DFT results

Calculations on the point defect Al_In⁰ (10-fold site) in In5Al (space group Fmmm, no. 69) (supercell size: 24 atoms) with r2SCAN meta-GGA yield an average nearest-neighbor outward relaxation at the defect site of -0.102 Å and a largest host-atom relaxation distance of 0.125 Å.
Calculations on the point defect In_Zr⁰ (8-fold site) in Zr5In3 (space group P6_3/mcm, no. 193) (supercell size: 32 atoms) with r2SCAN meta-GGA yield an average nearest-neighbor outward relaxation at the defect site of 0.016 Å and a largest host-atom relaxation distance of 0.031 Å.